Q: What does DFT-LDA give for the (100) face of ScNiSn in Pnma (6.6-Å-thick slab)?
A: The density of states N(E) averaged over approximately E_F ± 0.2 eV is 0.648 states/eV per atom.

Task: estimate the DFT-LDA result for Sc3Ir2In3 in P-62m.
Answer: density of states N(E) averaged over approximately E_F ± 0.2 eV 0.692 states/eV per atom

Q: What does PBEsol+D3 give for the (010) face of Cu5Zn6 in Immm (9.4-Å-thick slab) (remark: doubtful)?
A: The density of states N(E) averaged over approximately E_F ± 0.2 eV is 0.299 states/eV per atom.

Task: estimate the r2SCAN+SOC result for Ba2Pt4InSn in P-3m1 (remark: doubtful).
Answer: density of states N(E) averaged over approximately E_F ± 0.2 eV 0.452 states/eV per atom

Q: What does DFT-LDA give for IrRh4Al5 in P4/mmm?
A: The density of states N(E) averaged over approximately E_F ± 0.2 eV is 0.255 states/eV per atom.

Q: What does vdW-DF give for the (100) face of NbFeGe in Pnma (12.5-Å-thick slab)?
A: The density of states N(E) averaged over approximately E_F ± 0.2 eV is 0.866 states/eV per atom.

Q: What does r2SCAN meta-GGA give for the (010) face of CoPd2 in Immm (9.2-Å-thick slab)?
A: The density of states N(E) averaged over approximately E_F ± 0.2 eV is 0.822 states/eV per atom, the spin polarization P close to the Fermi level is -58.53 % and the maximum site-projected spin moment is 2.303 Bohr magnetons.

Task: estimate the r2SCAN meta-GGA result for BaSi in Pnma.
Answer: density of states N(E) averaged over approximately E_F ± 0.2 eV 0.203 states/eV per atom

Q: What does DFT-LDA give for the (010) face of TiAlV2C4 in C2/m (4.4-Å-thick slab) (remark: doubtful: the cells may differ in a second way, such as a distortion that only some of them made, so their differences needn't come from the stated change)?
A: The density of states N(E) averaged over approximately E_F ± 0.2 eV is 0.378 states/eV per atom.

Task: estimate the HSE06 hybrid DFT result for the (110) face of Hf2ZrC3 in I4/mmm (9.3-Å-thick slab).
Answer: density of states N(E) averaged over approximately E_F ± 0.2 eV 0.111 states/eV per atom

Task: estimate the r2SCAN meta-GGA result for a film, in (010) orientation, of Nb3Ru (≈9-Å-thick layer, film plane {110} in the underlying cubic frame, outermost Nb exchanged for Ta).
Answer: density of states N(E) averaged over approximately E_F ± 0.2 eV 0.790 states/eV per atom

Task: estimate the r2SCAN meta-GGA result for CoPt5Ni4 in P4/mmm.
Answer: density of states N(E) averaged over approximately E_F ± 0.2 eV 0.974 states/eV per atom, spin polarization P close to the Fermi level -64.72 % and maximum site-projected spin moment 2.199 Bohr magnetons

Q: What does GGA-PBEsol give for the (110) face of Ti3FeIr2 in P4/mmm (4.1-Å-thick slab)?
A: The density of states N(E) averaged over approximately E_F ± 0.2 eV is 1.166 states/eV per atom, the spin polarization P close to the Fermi level is -4.47 % and the maximum site-projected spin moment is 1.854 Bohr magnetons.

Task: estimate the GGA-PBEsol result for the (100) face of CaPtAl in P4/nmm (6.3-Å-thick slab) (remark: doubtful).
Answer: density of states N(E) averaged over approximately E_F ± 0.2 eV 0.482 states/eV per atom

Q: What does EV93 give for the (110) face of PtAgCu2 in P4/mmm (3.9-Å-thick slab) (remark: doubtful)?
A: The density of states N(E) averaged over approximately E_F ± 0.2 eV is 0.423 states/eV per atom.

Task: estimate the N12 result for a film, in (100) orientation, of Ag2Sn (~7 Å thick).
Answer: density of states N(E) averaged over approximately E_F ± 0.2 eV 0.403 states/eV per atom

Task: estimate the TASK result for La4YGa5 in P4/mmm.
Answer: density of states N(E) averaged over approximately E_F ± 0.2 eV 0.453 states/eV per atom

Q: What does r2SCAN meta-GGA give for the (11-20) face of Ir2CoPt in R3m (8.1-Å-thick slab)?
A: The density of states N(E) averaged over approximately E_F ± 0.2 eV is 1.111 states/eV per atom, the spin polarization P close to the Fermi level is -12.15 % and the maximum site-projected spin moment is 2.223 Bohr magnetons.

Task: estimate the r2SCAN+SOC result for the (10-10) face of Zr6SiSb2 in P-62m (19.5-Å-thick slab).
Answer: density of states N(E) averaged over approximately E_F ± 0.2 eV 0.589 states/eV per atom

Task: estimate the HSE12s result for the (010) face of Ca3Zn2Si4 in C2/m (6.1-Å-thick slab) (remark: doubtful: the cell's symmetry or starting geometry may have kept it from a lower structure).
Answer: density of states N(E) averaged over approximately E_F ± 0.2 eV 0.301 states/eV per atom

Q: What does DFT-LDA give for a film, in (100) orientation, of Ta4N5 (ca. 14 Å thick, outermost nitrogen exchanged for carbon)?
A: The density of states N(E) averaged over approximately E_F ± 0.2 eV is 0.293 states/eV per atom.

Task: estimate the HSE06 hybrid DFT result for the (100) surface of ScTiP in P4/nmm (13.0 Å film).
Answer: density of states N(E) averaged over approximately E_F ± 0.2 eV 0.727 states/eV per atom

Task: estimate the r2SCAN meta-GGA result for the (110) face of IrRh in Pmmn (4.4-Å-thick slab) (remark: doubtful).
Answer: density of states N(E) averaged over approximately E_F ± 0.2 eV 1.468 states/eV per atom

Task: estimate the GGA-PBEsol result for MnNi2Ga3 in P4/mmm.
Answer: density of states N(E) averaged over approximately E_F ± 0.2 eV 0.420 states/eV per atom, spin polarization P close to the Fermi level -1.74 % and maximum site-projected spin moment 2.243 Bohr magnetons

Task: estimate the GGA-PBEsol result for Hf2CSn in R3m.
Answer: density of states N(E) averaged over approximately E_F ± 0.2 eV 0.352 states/eV per atom and average electron speed at the Fermi level 6.194 10⁵ m/s

Q: What does optPBE-vdW give for La2PtAl in R3m?
A: The density of states N(E) averaged over approximately E_F ± 0.2 eV is 0.914 states/eV per atom and the average electron speed at the Fermi level is 2.895 10⁵ m/s.

Task: estimate the HSE03 result for the (11-20) surface of Mg2Pd3Sn in P-3m1 (11.3 Å film).
Answer: density of states N(E) averaged over approximately E_F ± 0.2 eV 0.337 states/eV per atom

Task: estimate the v2-sregTM result for the (100) face of YPt2Si in Pnma (3.6-Å-thick slab) (remark: doubtful).
Answer: density of states N(E) averaged over approximately E_F ± 0.2 eV 0.586 states/eV per atom

Q: What does r2SCAN meta-GGA give for the (110) face of MgCoAs in Pnma (10.1-Å-thick slab) (remark: doubtful)?
A: The density of states N(E) averaged over approximately E_F ± 0.2 eV is 0.357 states/eV per atom, the spin polarization P close to the Fermi level is 1.91 % and the maximum site-projected spin moment is 1.588 Bohr magnetons.

Q: What does r2SCAN meta-GGA give for the (10-10) face of SrAu6Ge in R-3m (9.9-Å-thick slab)?
A: The density of states N(E) averaged over approximately E_F ± 0.2 eV is 0.316 states/eV per atom.

Q: What does GGA-PBEsol give for tetragonal U3Si?
A: The density of states N(E) averaged over approximately E_F ± 0.2 eV is 2.097 states/eV per atom.

Q: What does r2SCAN+SOC give for the (001) surface of La5RuTe4 in I4/m (12.8 Å film)?
A: The density of states N(E) averaged over approximately E_F ± 0.2 eV is 0.595 states/eV per atom.